crystal	space group	case	method	result
C14H18Cu2Cl4N2	C2/m	-	HSE06+D3	theoretical bandgap 1.4 eV
W7Ti2	P-3m1, #164	+3.6% uniaxial strain along [1-100]	EAM (force field)	average volume per atom 17 Å3/atom
Ag5F4Br	I4/m, #87	-	PBEsol	near-Fermi-level density of states (DOS, window half-width ≈ 0.2 eV) 0.194 states/eV per atom
Cd3In4	R-3m, #166	at 4.5 GPa	PET-OMAD-S (machine-learned potential)	average volume per atom 22 Å3/atom
MnGa4CuSe8	R3m, #160	+4.5% biaxial strain in the (0001) plane	HSE06	average volume per atom 23 Å3/atom
Al2V3C2N3	R3m, #160	-3% biaxial strain in the (10-10) plane	MACE-MPA-0 (machine-learned potential)	average volume per atom 9 Å3/atom
AlGaIr4Mn2	P4/mmm, #123	-	PBEsol	minimum optical phonon frequency ω_min at the Γ point (imaginary modes negative) 83.83 1/cm
CuYSi	P4/nmm, #129	-	r²SCAN	E_f -0.7 eV per atom
Cu2AgI4	P-42m, #111	+2% biaxial strain in the (110) plane, other dimensions held	HSE06	near-Fermi-level density of states (DOS, window half-width ≈ 0.2 eV) 0.617 states/eV per atom
EuRuAs	P4/nmm	-	rVV10	E_f -0.7 eV per atom
Al3Rh2	P-3m1, #164	-	HSE06	average volume per atom 15 Å3/atom
PbGe2Se2Te	P3m1, #156	-	LDA	m_e* 0.17 m0
Ti3CoS6	R3	R3 order with 50% unlike pairs	r²SCAN	E_f -1.4 eV per atom
PNO2F6	C2/m	-2% biaxial strain in the (001) plane	r²SCAN+D3(BJ)	average volume per atom 11 Å3/atom
AuFeAs4	P2/m, #10	-	PBEsol	average volume per atom 18 Å3/atom
ZnLaSi	P-6m2, #187	-	SCAN+rVV10	average volume per atom 22 Å3/atom